Simulation summary

We ran PET-OMat-S (machine-learned potential) on Co1 Si2 Zr2 [#71] and found that its E_form is -0.88 eV per atom.